DFT results

revPBE0 predicts that alpha-MoO3 has a calculated maximum gap around the Fermi energy of 4.051 eV and a calculated energy separation between the highest filled and lowest empty states of 4.051 eV. In experiments on it, the optical gap is 3.05 eV (approximate).
N12 gives rhombohedral Ru8SiGe7 (space group R3) (remark: doubtful: it includes the strain energy of another functional's geometry) a ΔH_mix relative to RuSi (P213) and RuGe (P213) of 4.249 meV/atom.
DFT (r2SCAN) predicts that a neutral In vacancy (site 2 of 3) in Cu2In3Ga (space group P-4m2) (24-atom cell, from the pure elements) (remark: doubtful) has a formation enthalpy of 1.2 eV.
r2SCAN+D3(BJ)-ATM predicts that neutral interstitial fluorine (F_i) in trigonal SrPtWO6 (space group P312) (27-atom supercell) has a calculated energy separation between the highest filled and lowest empty states of 0.562 eV.
DFT (PBEsol) gives the (11-20) surface of rhombohedral NiF3 (space group R-3) (12.0-Å-thick slab) a highest spin magnetic moment among all atomic sites of 0.874 Bohr magnetons.
hybrid DFT (HSE06) predicts that the (11-20) surface of BaHfAs2 (space group P63/mmc) (8.0 Å film) has a calculated minimum vertical band gap of 0.793 eV.
DFT (r2SCAN) gives a 2D sheet of Bi2Sb2STe5 a unit-cell edge length a of 4.278 Å, a lattice parameter b of 7.439 Å and a separation of the outermost nuclei along the surface normal of 7.477 Å.
DFT (PBEsol) gives rhombohedral Nb3W3Ga2 (space group R32) a N(E) within ~0.4 eV of E_F of 0.924 states/eV per atom and a ΔH_mix relative to W3Ga (Pm-3n) and Nb3Ga (Pm-3n) of -1.354 meV/atom.
DFT (r2SCAN) gives a neutral Sr interstitial in Sr3PbTe4 (space group P4/mmm) (32-atom cell, from the pure elements) a formation enthalpy of -0.7 eV.
DFT (PBEsol) predicts that a slab model of the (100) surface of RuB2 (roughly 10 Å in thickness, outermost Ru sites occupied by Fe) has a nearest-neighbor distance averaged over all atoms of 1.872 Å, a separation of the outermost nuclei along the surface normal of 8.322 Å and a first-neighbor distance from a substitutional site to the film's host atoms of 1.955 Å.
DFT (PBEsol) predicts that CaAg3Ga2 (space group P6/mmm) has a N(E) within ~0.4 eV of E_F of 0.392 states/eV per atom.
DFT (r2SCAN) predicts that tetragonal Ta5W4Ru (space group P4/mmm) has a formation enthalpy of -0.2 eV per atom.
r2SCAN+SOC gives the (001) surface of orthorhombic V11Ir (space group Immm) (18.7-Å-thick slab) a N(E) within ~0.2 eV of E_F of 1.161 states/eV per atom.
hybrid DFT (HSE06) predicts that the (110) surface of VPt (space group P4/mmm) (5.7 Å film) (remark: doubtful: it includes the strain energy of another functional's geometry) has a specific surface energy of 2.9 J/m².
HISS predicts that TbVO4 (space group I41/amd) has a net magnetization of 1.0 μ_B/atom.
r2SCAN+rVV10 gives neutral interstitial hydrogen (H_i) in tetragonal CoPd9Cu2 (space group P4/mmm) (48-atom supercell) (remark: not the ground state; doubtful) a net spin magnetisation per cell of 15.33 Bohr magnetons.
HLE17 predicts that a slab model of the (001) surface of LaCuIn2 (approximately 11 Å thick, indexed in the ordered unit cell, with Cd on the outermost In sites) has a calculated band-gap energy of 0.0 eV.
r2SCAN+D3(BJ) gives a 2D sheet of monoclinic V2O5 (space group C2/m) (layer count 1) an energy of cleavage of 0.5 J/m².
hybrid DFT (HSE06) predicts that the (10-10) surface of Pt5Al (space group P-62m) (8.3 Å film) (remark: doubtful: it includes the strain energy of another functional's geometry) has a specific surface energy of 2.0 J/m².
SevenNet-l3i5+D3(BJ) (machine-learned potential) gives the (110) surface of TiO2-II (10.5-Å-thick slab) a specific surface energy of 1.2 J/m². As measured, TiO2 (rutile, P42/mnm) has a mean surface energy of 2.2 J/m² (anhydrous surface).
DFT (PBEsol) gives the (100) surface of tetragonal RbCaCl3 (space group P4/mbm) (11.0-Å-thick slab) an electron affinity of 2.2 eV.
DFT (PBEsol) gives tetragonal Nb2Co2In (space group P4/mbm) a bulk elastic modulus of 195 GPa.
DFT (r2SCAN) gives germanium replacing aluminum (GeAl) in trigonal In5AlN5As (space group P3m1) (site fraction 1/4) (remark: doubtful: the moment doesn't fit the electron count, so bands are partly filled on this k-mesh) a calculated energy separation between the highest filled and lowest empty states of 0.000 eV.
DFT (r2SCAN) predicts that a neutral barium vacancy (VBa) in cubic Ba2TiTaO6 (space group Fm-3m) (40-atom supercell) has a N(E) within ~0.4 eV of E_F of 0.198 states/eV per atom.
optB88-vdW gives Ta8V3Mo (space group I4mm) (remark: doubtful: it includes the strain energy of another functional's geometry) a ΔH_mix relative to Ta2Mo (P4/mmm) and Ta2V (P4/mmm) of 1.026 meV/atom.
DFT (LDA) predicts that monoclinic Zr2Sn3S7Se3 (space group Cm) has a directionally averaged hole effective mass (harmonic mean) of 0.631 mₑ.
DFT (PBEsol) predicts that a neutral cadmium vacancy (VCd) (next to 2 S and 2 Te) in tetragonal Cd4S3Te (space group P-4m2) (32-atom cell, μ_i = μ_i(pure element)) (remark: doubtful) has a formation enthalpy of 2.5 eV.
r2SCAN+SOC gives In substituting for Si (site 2 of 3) in BaSi6 (space group Cmcm) (1 in 36) a N(E) within ~0.4 eV of E_F of 0.302 states/eV per atom.
DFT (PBEsol) gives a neutral Mo-on-W antisite (site 1 of 2) in NbW4MoC6 (space group P-6m2) (48-atom cell, from the pure elements) a formation enthalpy of 0.0 eV.
hybrid DFT (HSE06) predicts that boron replacing carbon (BC) (next to 2 Si and 2 Ti) in tetragonal Ti2Si3C5 (space group I-4m2) (site fraction 1/25) has a unit-cell edge length a of 3.155 Å, a c of 22.93 Å, a ⟨d⟩ from the doped site to its 4 NNs of 2.058 Å and a relative change in mean atomic volume of 0.751 %.
TM predicts that a neutral antimony vacancy (VSb) in trigonal GeBi2Sb2Te7 (space group P-3m1) (36-atom cell, μ_i = μ_i(pure element)) (remark: doubtful: it includes the strain energy of another functional's geometry) has a formation enthalpy of 1.6 eV.
hybrid DFT (HSE06) gives monoclinic MgLu2TiO6 (space group P21/c) a calculated band-gap energy of 5.1 eV.